First-principles data

AlH(Me-amd) adsorbed on Al-terminated Ni2Al3(10-11), Me-amd: N,N'-dimethylacetamidinate / rev-vdW-DF2 / adsorption-induced work function change at a coverage of one adsorbate per 1.21 nm²: -0.19 eV / highest-frequency harmonic mode of the adsorbate: 3002 cm-1